Calculated properties

With DFT (PBEsol), we obtain for a two-dimensional structure of tantalum disulfide (bilayer, one layer rotated by 180°, S directly above Ta) a density of states N(E) averaged over approximately EF ± 0.2 eV of 0.745 states/eV per atom.